Crystal, Space group, Case, Method, Remark, ΔE_sub [eV]
CrCo2Ga, Fm-3m, "Si substituting for Ga, 1 in 8", r2SCAN, -, -1.15
trigonal Cu4GaPd7, "P-3m1, #164", "rhodium at the palladium position (Rh_Pd) (next to 6 Cu and 8 Pd), 1 in 21", PET-OMat-S (machine-learned potential), -, 0.74
orthorhombic Hf2MoSi2Ta, "Pmc21, #26", "zirconium at the tantalum position (Zr_Ta), 1 in 4", PBEsol, -, 0.32
tiemannite (mercury selenide), -, "tungsten at the mercury position (W_Hg), 1 in 16", r²SCAN+rVV10, -, 2.43
trigonal BrRhTe, "P3m1, #156", "palladium at the rhodium position (Pd_Rh), 1 in 9", PBEsol, doubtful: it includes the strain energy of another functional's geometry, 0.24
cubic AgInZr6, "Pm-3, #200", "gallium at the indium position (Ga_In), 1 in 4", HSE06, -, -0.28
hexagonal dipotassium diselenide, "P-62m, #189", "cesium at the potassium position (Cs_K) (site 1 of 2), 1 in 18", r2SCAN, -, 0.17
hexagonal N2Sc3Sn, "P63/mmc, #194", "oxygen at the nitrogen position (O_N), 1 in 12", HSE06, -, -1.81
monoclinic Cu2Ir7LaY2, "C2/m, #12", "calcium at the yttrium position (Ca_Y), 1 in 6", PBEsol, -, 1.15
monoclinic Ge3Sn, "Cm, #8", "indium at the germanium position (In_Ge) (site 10 of 12), 1 in 36", r2SCAN, -, 0.17
tetragonal As2Ga2InSb, "I-4m2, #119", "silicon at the gallium position (Si_Ga), 1 in 10", HSE06, doubtful: it includes the strain energy of another functional's geometry, 1.58
orthorhombic CuGaZr, "Pnma, #62", "iron at the copper position (Fe_Cu), 1 in 8", r2SCAN, -, 0.72